Relaxed structures from a DFT study of the reaction H2Se(g) → SeH* + H* (dissociative adsorption) at the two atoms of one dimer (bare As and bare As) on clean GaAs(001)-c(4×4)β

They can include metastable forms and reference structures, such as a clean host or a free molecule. Learned potentials proposed many of the starting structures, and made any amorphous part.

A slab (As38Ga24H14Se), relaxed in r2SCAN+rVV10 with the first 28 atoms held:
77
Lattice="11.2954 0 0 0 11.2954 0 0 0 27.5" pbc="T T F"
H 0.589 0.589 6
H 6.237 0.589 6
H 2.235 2.235 6
H 7.882 2.235 6
H 5.058 5.058 6
H 10.706 5.058 6
H 0.589 6.237 6
H 6.237 6.237 6
H 2.235 7.882 6
H 7.882 7.882 6
H 5.058 10.706 6
H 10.706 10.706 6
As 1.412 1.412 6.994
As 7.06 1.412 6.994
As 4.236 4.236 6.994
As 9.883 4.236 6.994
As 1.412 7.06 6.994
As 7.06 7.06 6.994
As 4.236 9.883 6.994
As 9.883 9.883 6.994
Ga 2.824 0 8.406
Ga 8.472 0 8.406
Ga 0 2.824 8.406
Ga 5.648 2.824 8.406
Ga 2.824 5.648 8.406
Ga 8.472 5.648 8.406
Ga 0 8.472 8.406
Ga 5.648 8.472 8.406
As 9.879 1.428 9.821
As 4.219 1.474 9.817
As 1.472 4.219 9.821
As 7.091 4.201 9.813
As 4.202 7.09 9.816
As 9.894 7.109 9.815
As 1.427 9.879 9.818
As 7.109 9.893 9.818
Ga 0.044 0.042 11.248
Ga 5.683 0.063 11.181
Ga 5.614 5.609 11.176
Ga 0.058 5.683 11.184
Ga 8.624 8.62 11.247
Ga 2.895 2.892 11.311
Ga 8.547 2.876 11.254
Ga 2.871 8.547 11.251
As 7.108 7.1 12.395
As 10.012 4.241 12.603
As 4.233 10.02 12.593
As 1.461 1.454 12.658
As 7.103 1.459 12.652
As 1.452 7.103 12.653
As 4.273 4.268 12.8
As 9.985 9.98 12.803
Ga 5.708 8.516 13.732
Ga 8.512 5.712 13.762
Ga 2.861 0.071 14.133
Ga 0.074 2.858 14.121
Ga 8.613 0.254 14.165
Ga 5.603 2.67 14.176
Ga 2.677 5.606 14.164
Ga 0.261 8.617 14.177
As 7.171 4.414 15.304
As 9.803 7.062 15.303
As 4.414 7.174 15.271
As 7.059 9.803 15.268
As 4.198 1.385 15.723
As 10.026 1.546 15.701
As 1.396 4.19 15.707
As 1.557 10.018 15.719
As 6.186 6.211 16.748
As 8.928 3.473 16.789
As 10.763 5.305 16.781
As 8.01 8.035 16.757
As 3.497 8.908 16.789
As 5.326 10.741 16.78
H 8.262 4.525 19.481
H 9.723 6.004 19.484
Se 8.308 5.94 19.865

A slab (As38Ga24H14Se), relaxed in r2SCAN+rVV10 with the first 28 atoms held:
77
Lattice="11.2954 0 0 0 11.2954 0 0 0 27.5" pbc="T T F"
H 0.589 0.589 6
H 6.237 0.589 6
H 2.235 2.235 6
H 7.882 2.235 6
H 5.058 5.058 6
H 10.706 5.058 6
H 0.589 6.237 6
H 6.237 6.237 6
H 2.235 7.882 6
H 7.882 7.882 6
H 5.058 10.706 6
H 10.706 10.706 6
As 1.412 1.412 6.994
As 7.06 1.412 6.994
As 4.236 4.236 6.994
As 9.883 4.236 6.994
As 1.412 7.06 6.994
As 7.06 7.06 6.994
As 4.236 9.883 6.994
As 9.883 9.883 6.994
Ga 2.824 0 8.406
Ga 8.472 0 8.406
Ga 0 2.824 8.406
Ga 5.648 2.824 8.406
Ga 2.824 5.648 8.406
Ga 8.472 5.648 8.406
Ga 0 8.472 8.406
Ga 5.648 8.472 8.406
As 9.879 1.429 9.822
As 4.219 1.474 9.817
As 1.473 4.219 9.821
As 7.091 4.201 9.813
As 4.203 7.089 9.816
As 9.894 7.108 9.815
As 1.427 9.879 9.817
As 7.11 9.893 9.818
Ga 0.045 0.042 11.249
Ga 5.683 0.063 11.181
Ga 5.614 5.609 11.177
Ga 0.058 5.683 11.184
Ga 8.624 8.62 11.247
Ga 2.895 2.892 11.311
Ga 8.547 2.877 11.254
Ga 2.871 8.547 11.251
As 7.109 7.1 12.396
As 10.012 4.241 12.604
As 4.233 10.02 12.592
As 1.461 1.454 12.658
As 7.102 1.459 12.652
As 1.453 7.104 12.653
As 4.274 4.268 12.801
As 9.986 9.98 12.803
Ga 5.707 8.516 13.731
Ga 8.513 5.712 13.763
Ga 2.862 0.071 14.133
Ga 0.074 2.858 14.122
Ga 8.614 0.255 14.165
Ga 5.604 2.671 14.176
Ga 2.676 5.606 14.165
Ga 0.261 8.617 14.178
As 7.172 4.414 15.305
As 9.805 7.062 15.305
As 4.415 7.173 15.271
As 7.06 9.804 15.266
As 4.199 1.384 15.723
As 10.024 1.546 15.702
As 1.393 4.192 15.707
As 1.559 10.017 15.719
As 6.191 6.213 16.747
As 8.927 3.474 16.792
As 10.762 5.306 16.788
As 8.01 8.037 16.756
As 3.498 8.907 16.789
As 5.327 10.739 16.78
H 8.41 4.519 19.567
H 9.756 6.106 19.651
Se 8.309 5.957 19.839
